DFT results

unsaturated bond on Si coordinated by two Si atoms and one O atom close to where the HfO₂/SiO₂ film meets the Si(001) surface (model 2), interface 1 (SiO₂ on the upper Si(001) face), 0.6 Å into the Si
functional: TASK
remark: one site in one model; one charge is only metastable; the same calculation in HSE06 failed its lab check
Fermi energy relative to the Si VBM at which charge states +1 and 0 are equally stable: -0.15 eV

an O dangling bond (backed by one Si) near the interface of SiO2 on Si(001) (model 2), 3.8 Å into the amorphous SiO2 from interface 2
functional: TASK
remark: one site in one model; one charge is only metastable; its depth differs with its charge; the same calculation in HSE06 missed its lab check
Fermi energy relative to the Si VBM at which charge states 0 and -1 are equally stable: -0.49 eV